formula & symmetry & case & theory & result \\
\hline
6H-CdI₂ & P3m1, trigonal & two-dimensional (2D) nanosheet, N = 3 layers & PBE+D3(BJ) & E_vac − E_CBM 3.95 eV \\
FeCo(010) slab & Cmmm, orthorhombic & 16.2 Å thick layer & PBE & electron work function 4.86 eV \\